{"formula": "amorphous Al2O3 bearing 7.2 fluorine atoms per square nanometer", "case": "N atom (bonded to 2 C and Si, and to Al of the surface) of intact adsorbed SiMe3(NMe2), surface coverage 0.90 nm⁻²", "xc": "HSE06 ΔSCF on r2SCAN+rVV10 geometries", "remark": "its lab check passed, but had no case like this; one small patch, and a learned potential made the glass; the surface is metastable, as it has a lower form; a bond of the surface opens", "N 1s BE (vs. E_vac of the adsorbate-free surface, one-point calibration to experiment) [eV]": 406.25}
{"formula": "fluorinated rutile SnO2(110), with 9.3 F per nm²", "case": "reaction Sn* + 4 F* + HCOOH(g) → Sn vacancy + SnF3(HCOO)(g) + HF(g) at a top Sn atom (originally bonded to 5 O and 1 F), 1.29 nm² cell", "xc": "RPBE//r2SCAN+rVV10", "remark": "r2SCAN+rVV10 missed its lab check on which materials etch; sensitive to the slab's thickness", "overall reaction energy, normalized per atom removed [eV]": 2.65}